Calculated properties

crystal  space group  case  theory  remark  result
clean Co(0001)  -  C atom (in CO; bonded to O, and to 3 Co of the surface) of the adsorbed product of the step Mo(CO)6 → Mo(CO)5* + CO*, θ = 1.19 nm⁻²  r²SCAN ΔSCF on r²SCAN+rVV10 geometries  not checked against measurements; the product may have lower forms  C 1s core-level shift (work function of the adsorbate-free surface added) with respect to C bound to O and Mo in gaseous molybdenum hexacarbonyl -3.15 eV; initial-state part of the C 1s shift (relative to C bonded to O and Mo in gaseous hexacarbonylmolybdenum, after adding the adsorbate-free surface's work function) -0.23 eV; final-state (screening) part of the C 1s shift (relative to C bonded to O and Mo in gaseous hexacarbonylmolybdenum, after adding the adsorbate-free surface's work function) -2.92 eV
thermal ALD of W on W(110) from WOCl4, then Si2H6  -  doses: 10 Pa for 2 s then 100 Pa for 10 s, with 5 s purges  a mean-field microkinetic model on rev-vdW-DF2 (worse than guessing on published processes)  this model missed its lab check; some by-products' volatility is assumed; no growth of W, with solid SiO2 favoured; that may be false, as this functional puts deposition too far uphill  net growth per cycle of tungsten at a deposition temperature of 200 °C 0.076 atoms/nm²
AlN(10-10), with one NH2 on each top Al and one H on each top N  -  reaction N-AlH2(NEtMe2)* + NH3 → N-AlH(NH2)(NEtMe2)* + H2 (co-reactant's ligand exchange; following N-H* + AlH3(NEtMe2) → N-AlH2(NEtMe2)* + H2; the grafted Al is bonded to one N and two NH2 of the surface), 0.93 nm² cell  HSE06-D3(BJ)//r²SCAN+rVV10  not checked against measurements; a ligand had already left the adsorbed group, unlike in the equation; the reference surface relaxed to a lower form; the starting fragment isn't quite the equation's  reactant E_ad (negative for exothermic adsorption) -0.35 eV; overall reaction energy ΔE (isolated reactants → isolated products) -0.56 eV; reaction energy from separated reactants to separated products at the most favorable site found -0.61 eV; net energy change for adsorption plus surface reaction, starting from separated reactants and excluding product desorption -0.67 eV; desorption energy of the gas-phase product 0.11 eV
α-cristobalite SiO2(101) surface with 4.9 single silanol groups per nm²  -  band of the bend of OH bonded to Si (mixed with the Si-O stretch of OH bonded to Si; motion of the slab's own bonds; the higher in wavenumber of 2 such; 2 modes per cell) at the reacting site after the step Y-O-H* + HfCl4 → Y-O-HfCl3* + HCl (earlier: YCp3 binds at O-H and loses Cp as CpH, then H2O replaces the grafted group's Cp with OH, releasing CpH (twice)), 1.6 nm² supercell  rev-vdW-DF2  such values missed their lab check in r2SCAN+rVV10; one OH had gained or lost an atom beforehand, which the equation doesn't show; the product may have lower forms  ω_harm (intensity-weighted mean) 944 1/cm
ordered In0.25Al0.75As  P-43m, No. 215  Ti-on-In substitution, atomically ordered alloy  r²SCAN with HSE06 band edges  less sure for a partly filled d or f shell; this method missed its lab check  E(+/0) - E_VBM 0.92 eV; E_CBM - E(+/0) 1.23 eV; E(0/-) - E_VBM 1.66 eV; E_CBM - E(0/-) 0.49 eV
interstitial O near the HfO2/GaN(0001) interface  -  5.4 Å into the GaN from interface 2, the N face, (000-1), of GaN against HfO2, bonded to 4 Ga at charge +2, bonded to 2 Ga + 1 N at charge 0  HSE06  one site in one model; includes a wider rearrangement of the stack; the defect moves or rebonds away from this site; this method missed its lab check  ε(+2/0) − E_VBM, GaN 1.41 eV; energy from the +2/0 defect transition level up to the GaN CBM 1.80 eV; (+2/0) charge transition level above the a-HfO2 VBM 2.04 eV; conduction band minimum of amorphous HfO2 minus the (+2/0) charge transition level 3.52 eV
a single Co adatom on Mo(110) with Ti in a quarter of its top layer  -  -  r²SCAN+rVV10  not checked against measurements; functionals disagree on its spin; the added element's arrangement is assumed  adatom migration barrier for hopping in the most favourable direction 0.587 eV
amorphous In-Ga-Zn oxide (In:Ga:Zn = 4:1:1)  -  O atom (bonded to 2 In and 2 Zn at 1.95 to 2.20 Å), defect-free, quenched sample 6  r²SCAN  such values missed their lab check; a learned potential made the glass; the sign means little, as η is near 1  NQCC C_Q for ¹⁷O 1.89 MHz; EFG asymmetry parameter η 0.94
H–Si(100)(2×1) with one Si–H bond per dimer atom  -  band of the bend of CH bonded to two C (the lower in wavenumber of 2 such; 2 modes per cell) at the reacting site after the step Si-H* + Ir(acac)3 → Si-Ir(acac)2* + Hacac, 1.2 nm² supercell  r²SCAN+rVV10  the product may have lower forms  ω_harm (intensity-weighted mean) 790 1/cm
Ti(CH2)(CH3)(ads) → Ti(CH3)(ads) + CH2(ads) on C54-TiSi2(131), Si/Ti-terminated, Miller indices referred to axes a < b < c  -  -  RPBE//rev-vdW-DF2  the saddle has no imaginary mode on a rigid slab  transition-state energy relative to the adsorbed reactant 0.69 eV
single layer of Ga2Te3 adopting an α-In2Se3-type lattice  -  relaxed from a polar seed structure with metal-anion tetrahedra below and octahedra above  r²SCAN+rVV10  the polar form is unstable; another form is lower than the polar one  unit-cell parameter 4.093 Å
In at a Σ = 7 (0001) twist boundary in hcp Ru  -  one impurity atom per 1.33 nm²  PBEsol  the same calculation in r2SCAN missed its lab check  lowest segregation energy, referenced to a substitutional site in bulk Ru (negative values favour segregation) -0.84 eV